compound	system	theory	remark	result
amorphous InGaZnO₄	O atom (bonded to 2 In and 1 Zn; 3.53 Å from the defect) at an O vacancy (charge 0; the missing O was bonded to 3 In and 1 Ga; nearest metals In at 1.7 Å, In at 2.2 Å, Ga at 2.2 Å, In at 2.3 Å and Ga at 3.5 Å)	HSE06 on r2SCAN geometries	such values missed their lab check; a learned potential made the glass; it may ionize in a larger cell	¹⁷O quadrupolar coupling constant C_Q 5.07 MHz
(101)-oriented alpha-cristobalite SiO₂ with 4.9 Q3 Si-OH surface sites per nm²	band of the Si-O stretch of OH bonded to Hf and Si (mixed with the motion of the slab's own bonds; one mode per cell) at the reacting site before the step Hf-O-H* + ZrCl4 → Hf-O-ZrCl3* + HCl (earlier: HfCl4 binds at O-H and loses Cl as HCl, then H2O replaces the grafted group's Cl with OH, releasing HCl (three times)), A_cell = 1.6 nm²	DFT (PBEsol)	-	avg. bond length (stretching bonds) 1.679 Å
c-Si	substitutional chlorine	DD-RSH-CAM	-	lowest stable charge state 0.00 e